Simulation summary

## monoclinic HfO2, Co_Hf
r2SCAN with HSE06 band edges results
remark: less sure for a partly filled d or f shell; the host's gap may be too narrow; this method missed its lab check
(-2/-3) charge transition level above the VBM: 5.36 eV
(-2/-3) charge transition level below the CBM: 0.32 eV

## H-terminated Si(001)-(2×1) under +1.5% biaxial strain, reaction SiCl2(g) + H* → SiHCl2* (insertion in a surface bond) at a surface Si atom, 2.44 nm² cell
ωB97M-V//r2SCAN+rVV10 results
remark: not checked against measurements
E_ads before reaction (negative = bound): -0.60 eV
energy of the product relative to the separated reactants: -1.85 eV

## RhAl (No. 221), F trapped at a vacancy of Al, F next to 8 Rh and 6 Al
PBEsol on rescaled r2SCAN geometries results
remark: not checked against measurements
vacancy trapping energy of interstitial fluorine neglecting zero-point energy (positive when trapping is favorable): 1.76 eV
zero-point-corrected vacancy binding energy E_bind of interstitial F (ZPE from r2SCAN, positive when binding is favorable): 1.80 eV

## aniline adsorbed on bare wurtzite ZnO(10-10), coverage 0.75 per nm², intact
rev-vdW-DF2//r2SCAN+rVV10 results
E_ads (negative for stable adsorption): -1.66 eV

## bare Si(100), with buckled dimers (p(2×2)) versus amorphous Si3N4 with 4.3 NH2 and 4.3 NH per nm², initial uptake of Si2H6 with no inhibitor, precursor at 10 Pa
transition-state theory on HSE06-D3(BJ)//r2SCAN+rVV10 (no better than guessing on published processes) results
remark: r2SCAN+rVV10 missed its lab check on sticking probabilities; first steps on ideal surfaces, not a film's selectivity; one patch of a glass that a learned potential made; the slab has a lower form; this approach missed its lab check on selectivity; uptake on Si3N4 may be too low
log10 R_uptake(bare Si) − log10 R_uptake(Si3N4) at 400 °C: 8.2

## polycrystalline θ-CuAl2 interconnect line with a 0.5 nm nonconducting liner, trench twice as deep as wide, 295 K, diffuse walls, grains as long as the conductor is wide
LAK + a Boltzmann-Landauer line model results
remark: not checked against measurements; some of the line model's inputs missed their lab checks; the grain boundaries' resistance may not be converged
per-length wire resistance in a 8 nm wide trench: 2520 Ω/μm
per-length wire resistance in a 10 nm wide trench: 1290 Ω/μm
per-length wire resistance in a 15 nm wide trench: 402 Ω/μm
per-length wire resistance in a 20 nm wide trench: 183 Ω/μm
per-length wire resistance in a 50 nm wide trench: 18.0 Ω/μm

## monolayer MoS2, after adsorbing 2.9 Cl per nm², reaction Cl(g) → Cl(surface), 1.40 nm² cell
RPBE//r2SCAN+rVV10 results
remark: not checked against measurements; a rebuilt layer, which a real surface needn't reach; this coverage is unstable against its neighbours, or a lower structure was missed
average ΔE of reaction over the coverage range from zero to the present coverage: -0.53 eV

## single gas-phase pair of neutral C and Ne atoms, lowest electronic state found, head-on collision, by centre-of-mass energy
scalar-relativistic Hartree-Fock results
remark: not checked against measurements
internuclear separation at closest approach for E = 1000 eV: 0.2438 Å
internuclear separation at closest approach for E = 3000 eV: 0.1332 Å

## β-Si3N4(0001) with 6.0 NH2 and 6.0 NH per nm², Cl atom (in AlCl2; bonded to Al; accepting an H bond from N; one of 2 alike) of the adsorbed product of the step N-H* + AlCl3 → N-AlCl2* + HCl, coverage 0.67 per nm²
r2SCAN+rVV10 results
remark: the product may have lower forms
chlorine–aluminum bond length: 2.20 Å
H-to-acceptor distance in the hydrogen bond received from nitrogen: 2.39 Å
vertical position with respect to the top non-H surface atom prior to adsorption: 2.0 Å

## amorphous ternary oxide containing indium and gallium in a mole ratio of 1 to 1, O atom (bonded to 2 In and 1 Ga; 2.81 Å from the defect) at an O vacancy (charge +2; the missing O was bonded to 1 In and 3 Ga; nearest metals In at 2.0 Å, Ga at 2.3 Å, Ga at 2.5 Å, Ga at 2.6 Å and Ga at 2.9 Å)
HSE06 on r2SCAN geometries results
remark: such values missed their lab check; a learned potential made the glass
NQCC C_Q for ¹⁷O: 6.28 MHz

## amorphous SiO2 with 4.1 F per nm², reaction MoCl5 → MoCl4* + Cl*, 1.45 nm² cell, gas at 10 Pa
transition-state theory on optB88-vdW//r2SCAN+rVV10 results
remark: r2SCAN+rVV10 missed its lab check on sticking probabilities; one patch of a glass that a learned potential made; the slab has a lower form; with estimated vibrations
lg(r_net / s⁻¹) per site, competing pathways excluded, T = 150 °C: -24.3
lg(r_net / s⁻¹) per site, competing pathways excluded, T = 250 °C: -19.9
lg(r_net / s⁻¹) per site, competing pathways excluded, T = 350 °C: -16.9
lg(r_net / s⁻¹) per site, competing pathways excluded, T = 450 °C: -14.7

## amorphous ternary oxide containing indium and zinc in a mole ratio of 1 to 3, O atom (bonded to 2 In and 2 Zn; 2.59 Å from the defect) at interstitial H (charge -1; as H on metal; nearest metals Zn at 1.7 Å, Zn at 1.7 Å, Zn at 2.5 Å, Zn at 2.7 Å and Zn at 2.8 Å)
HSE06 on r2SCAN geometries results
remark: such values missed their lab check; a learned potential made the glass; usually not the lowest form at this charge
NQCC C_Q for ¹⁷O: -3.04 MHz